{"compound": "SnPb5S2Te4", "space_group": "Cm", "method": "r2SCAN", "formation energy [eV per atom]": -0.50}
{"compound": "tetragonal AgCuPdZn", "space_group": "P4mm", "method": "PET-OMAD-S (machine-learned potential)", "formation energy [eV per atom]": -0.12}
{"compound": "monoclinic Al2INaS3", "space_group": "Cm", "method": "PET-MAD-S 1.6 (machine-learned potential)", "formation energy [eV per atom]": -1.30}
{"compound": "rhombohedral GaHf2Si3", "space_group": "R-3m", "method": "optB88-vdW", "formation energy [eV per atom]": -0.01}
{"compound": "tetragonal HfMgPt2Sr", "space_group": "I-4m2", "method": "HSE06", "formation energy [eV per atom]": -0.88}
{"compound": "tetragonal Ga5IrSc", "space_group": "P4/mmm", "method": "MS1", "formation energy [eV per atom]": -0.57}
{"compound": "tetragonal ordered Cd0.2Hg0.4Zn0.4Se", "space_group": "I-4m2", "method": "PBEsol", "formation energy [eV per atom]": -0.44}
{"compound": "TaRh3", "space_group": "P63/mmc", "method": "r2SCAN", "formation energy [eV per atom]": -0.62}
{"compound": "Ir2GaAl", "space_group": "P4/mmm", "method": "HSE06", "formation energy [eV per atom]": -0.88}
{"compound": "tetragonal AlNbW2", "space_group": "P4_2/mmc", "method": "PBEsol", "formation energy [eV per atom]": -0.14}
{"compound": "Be2Zn2TeS3", "space_group": "Cm", "method": "optPBE-vdW", "formation energy [eV per atom]": -0.86}
{"compound": "H5NBr2", "space_group": "Imm2", "method": "rVV10", "formation energy [eV per atom]": -0.55}
{"compound": "orthorhombic PbPt3Si2Ti3", "space_group": "Imm2", "method": "BEEF-vdW", "formation energy [eV per atom]": -0.67}
{"compound": "trigonal AsCaMg2Sb", "space_group": "P3m1", "method": "PBEsol+D3", "formation energy [eV per atom]": -0.84}
{"compound": "tetragonal Al4Bi3Ga2P3", "space_group": "P-4m2", "method": "r2SCAN", "formation energy [eV per atom]": -0.22}
{"compound": "tetragonal InIr2Sc3", "space_group": "P4/mmm", "method": "r2SCAN", "formation energy [eV per atom]": -0.96}
{"compound": "Mg2HgSeTe2", "space_group": "Cm", "method": "r2SCAN+rVV10", "remark": "doubtful: it includes the strain energy of another functional's geometry", "formation energy [eV per atom]": -0.83}
{"compound": "monoclinic BiS4Sb3Te2", "space_group": "Cm", "method": "r2SCAN+D3(BJ)", "formation energy [eV per atom]": -0.31}
{"compound": "rhombohedral BHN2Sr2", "space_group": "R-3m", "method": "PET-MAD-S 1.6 (machine-learned potential)", "formation energy [eV per atom]": -1.08}
{"compound": "Mg2ZrIn", "space_group": "P4/mmm", "method": "HSE06", "formation energy [eV per atom]": -0.05}
{"compound": "La2PdCu", "space_group": "P4/mmm", "method": "AM05", "formation energy [eV per atom]": -0.37}
{"compound": "AgCu7", "space_group": "P4/mmm", "method": "SevenNet-l3i5 (machine-learned potential)", "formation energy [eV per atom]": 0.04}
{"compound": "CsInTe2", "space_group": "I-4m2", "method": "vdW-DF3-opt1", "formation energy [eV per atom]": -0.72}
{"compound": "orthorhombic OTi2Zr", "space_group": "Cmmm", "method": "MACE-MPA-0 (machine-learned potential)", "formation energy [eV per atom]": -1.48}
{"compound": "tetragonal InLuO8P2", "space_group": "I-4m2", "method": "LDA", "formation energy [eV per atom]": -2.80}
{"compound": "tetragonal Fe3ScTaTi", "space_group": "I4/mmm", "method": "r2SCAN", "formation energy [eV per atom]": -0.08}
{"compound": "rhombohedral Mg7S5SeTe", "space_group": "R3m", "method": "HSE06", "remark": "doubtful: it includes the strain energy of another functional's geometry", "formation energy [eV per atom]": -1.43}
{"compound": "Y2Si2CN6", "space_group": "Immm", "method": "r2SCAN", "formation energy [eV per atom]": -0.91}
{"compound": "tetragonal AuCs5OSSe", "space_group": "P4mm", "method": "HSE06", "remark": "doubtful: it includes the strain energy of another functional's geometry", "formation energy [eV per atom]": -1.00}
{"compound": "LiGeTaO5", "space_group": "C2/c", "method": "optB88-vdW", "remark": "doubtful: it includes the strain energy of another functional's geometry", "formation energy [eV per atom]": -2.53}
{"compound": "Ca2AuN", "space_group": "R3m", "method": "PET-MAD-S 1.6 (machine-learned potential)", "formation energy [eV per atom]": -0.89}
{"compound": "monoclinic AlLuO8Ta2", "space_group": "P2/m", "method": "PBEsol", "formation energy [eV per atom]": -3.05}